Computed values

crystal  space group  theory  magnetization M [μB/atom]
hafnium tin carbide MAX phase  -  r2SCAN  0.00
YCuAl$_2$  Cmcm  r2SCAN  0.00
LuPdPb  P$\bar{6}$2m  PBE  0.00
LiCu4As  Cmcm  r²SCAN+rVV10  0.00
LuRuZn$_2$  Fm$\bar{3}$m  r2SCAN  0.00
Sr$_5$Al$_5$Si$_3$H$_2$  R3m  PBEsol  0.00
LiY$_3$SiSe$_7$  P6$_3$  r²SCAN+rVV10  0.00
Cs2Pt3Se4  Fmmm  PBE  0.00